Computed values

LDA run on CdTi2SnO6 (R3, #146), +5.4% shear strain between [0001] and [11-20] finished: computed direct gap Eg,dir = 1.846 eV
WC run on BaCrSb2 (I4/mmm), at 4.5 GPa finished: total magnetic moment per atom = 0.00 μB/atom